1. InAlP2 (P-4m2), Cr on In's site: hybrid DFT (HSE06) (remark: less sure for a partly filled d or f shell; this method missed its lab check) trap level Et − Ev (+/0) 0.17 eV, trap depth Ec − Et (+/0) 2.10 eV, trap level Et − Ev (0/−) 1.01 eV, trap depth Ec − Et (0/−) 1.25 eV